DFT results

At the HSE06-D3(BJ)//r²SCAN+rVV10 level, an inhibitor layer of (tert-butyl)(dimethylamino)dimethylsilane (bound by SiMe2(tBu)(NMe2) + H* → SiC6H15* + C2H7N) on amorphous SiO2 with 4.1 OH per nm² (1.45 nm² cell) (remark: r2SCAN+rVV10 missed its lab check on layers' densities and losses; one patch of a glass that a learned potential made; the slab has a lower form) shows an incremental reaction energy per molecule from 0 to 0.7 molecules per nm² of -1.28 eV, an incremental reaction energy per molecule from 0.7 to 1.4 molecules per nm² of -1.09 eV, an incremental reaction energy per molecule from 1.4 to 2.1 molecules per nm² of -0.83 eV and an incremental reaction energy per molecule from 2.1 to 2.8 molecules per nm² of -0.07 eV.